According to optB88-vdW, the rhombohedral Al4Ge2RhY(11-20) surface (R-3m) (10.2-Å-thick slab) (remark: doubtful: it includes the strain energy of another functional's geometry) has a γ_surf of 1.34 J/m2.
At the PET-OMat-S+D3(BJ) (machine-learned potential) level, the orthorhombic ordered Mg0.4Zn0.6S(100) surface (Imm2) (5.8-Å-thick slab) shows a γ_surf of 0.74 J/m2.
According to rev-vdW-DF2, the tetragonal CuIn2Pd3(101) surface (P4/mmm) (9.2-Å-thick slab) (remark: doubtful: it includes the strain energy of another functional's geometry) has a γ_surf of 1.52 J/m2.
According to r²SCAN, the trigonal Ba2O2SeTeZn2(11-20) surface (P3m1) (6.3-Å-thick slab) has a γ_surf of 0.46 J/m2.